A neutral Mo-on-Ni antisite (Mo_Ni) in cubic MoPtNi4 intermetallic (F-43m) (pure-element reservoirs, 24-atom supercell) was studied in MACE-MPA-0 (machine-learned potential), where its formation energy equals 0.8 eV.